First-principles data

r2SCAN on HSE06 geometries predicts that a defect pair of Hf on the Al site and N on the O site (HfAl–NO) in θ-alumina (charge -1, spin 1/2, on the Al site with 6 O at a mean 1.93 Å and the O site with 4 Al at a mean 1.93 Å, about Cs symmetry, nucleus: Al with 4 O at 1.75 to 1.80 Å, 2.98 Å from the atom with the most spin, mean of 2 alike) (remark: the isotropic part lacks core polarization) has a ²⁷Al Fermi contact coupling A_iso of 35.8 MHz and a b(²⁷Al) = (A_∥ − A_iso)/2 of 7.75 MHz.